{"compound": "Ta2WN3", "space_group": "P-6m2", "system": "(11-20) surface, 8.7 Å film", "method": "PET-OMat-S (machine-learned potential)", "specific surface energy [J/m²]": 2.20}
{"compound": "Ge2 Pt7 Zr1(100) surface", "space_group": "I4/mmm", "system": "6.0 Å film", "method": "MACE-MPA-0 (machine-learned potential)", "specific surface energy [J/m²]": 1.68}
{"compound": "AgPbSeF", "space_group": "P4/nmm", "system": "(100) surface, 8.2 Å film", "method": "DFT-HSE06", "specific surface energy [J/m²]": 0.31}
{"compound": "Sc4NiCu3", "space_group": "P4/mmm", "system": "(110) surface, 4.5 Å film", "method": "PET-OMat-S (machine-learned potential)", "specific surface energy [J/m²]": 1.09}